| Crystal | Symmetry | System | Theory | Remark | Result | experiment |
|---|---|---|---|---|---|---|
| NbO-type WN | - | - | r²SCAN | - | net magnetic moment μ 0.00 Bohr magnetons per atom | - |
| LaYAg | Pnma | - | r²SCAN | - | formation enthalpy -0.16 eV atom⁻¹ | - |
| NaLiRa2F6 | Fm-3m | - | r2SCAN+rVV10 | - | formation enthalpy -3.72 eV atom⁻¹ | - |
| CsCd₅Tl₄ | P-3m1 | - | r²SCAN | - | calculated Eg 0.00 eV | - |
| CaHf3S6 | C2/m | wavelength: 633, thickness: 10 | GGA-PBEsol | - | minimum plasma energy over polarizations 1.50 eV; ωp,mid/ωp,max (principal values) 1; width of the transparency window above the lowest plasmon 0.64 eV; reflectivity R(λ = 633 nm) 18 %; LSPR quality factor −ε′/ε″ (λ = 633 nm) 0.00; CIE L* 59 | - |
| K₂NaInP₂ | Ibam | - | DD-RSH-CAM with spin-orbit coupling | - | calculated difference between the lowest direct and fundamental band gaps (E_dir − Eg) in DD-RSH-CAM 0.00 eV | - |
| BaCO3 | R-3c | - | r2SCAN+rVV10 | - | ρ_calc 3.90 g/cm^3; ΔE vs. competing phases 88 meV atom⁻¹; cohesive energy Ec 6.10 eV atom⁻¹ | BaCO3 (Pnma): density 4.3 g/cm³ (synthetic) |
| CsNb₃S₆ | P-31m | - | r²SCAN | the magnetic order is undecided | net magnetic moment μ 0.09 Bohr magnetons per atom | - |
| SrCu | Cmcm | - | phonons alone in r2SCAN, at 300 K | - | r2SCAN electron mean free path at 300 K 12.2 nm | - |
| Na₂La₂Ti₃O₁₀ | I4/mmm | - | r²SCAN | - | static relative permittivity 124.2 | - |
| YSc2Se3I3 | Pmmn | - | r2SCAN+rVV10, averaged at 300 K | - | mean hole effective mass mh* 0.61 m_0 | - |
| Hf₃B₂N₂ | R-3m | - | r²SCAN | - | net magnetic moment μ 0.00 Bohr magnetons per atom | - |
| Cd₂SbBF₄ | P2₁2₁2₁ | - | r2SCAN+rVV10 with independent particles and HSE06's gap | - | ion-clamped dielectric constant within the independent-particle approximation (IPA) 4.46; difference in optical absorption threshold between polarizations 0.02 eV; maximum theoretical power conversion efficiency (PCE) of a solar absorber layer 500 nm thick 3.9 %; optical absorption coefficient α at 589 nm 0.00 per μm | - |
| Sr2N | P-3m1 | - | GGA-PBEsol | - | electron-phonon resistivity at 300 K 8.4 μΩ cm | - |
| PrThB₄C₄ | P4/m | - | PBEsol, fully quasi-harmonic | - | direction-averaged CLTE (PBEsol, full QHA, T = 300 K) 5.1 ×10⁻⁶ K⁻¹ | - |
| Tl₂BeCl₄ | Pnma | - | r2SCAN+rVV10 | - | calculated lowest direct bandgap 4.46 eV | - |